Calculated properties

La2PdZn3 (Pmm2), neutral point defect V_Zn, 1d site (0.5, 0.5, 0.15), under Zn-rich conditions by r²SCAN -> unrelaxed formation energy 1.06 eV, change of net moment 0.0 μB
Sr5V3O12(O2) (P6_3/m), (10-11)-oriented surface, top layer 2 O (out of 3 O), then half a plane of Sr, O, 2 O (out of 3 O) and SrVO and, on the other side, top layer O (out of 3 O), then half a plane of Sr, O, O (out of 3 O) and SrVO by r²SCAN -> mean surface energy 0.71 J/m², mean tensile surface stress averaged over directions 0.3 N/m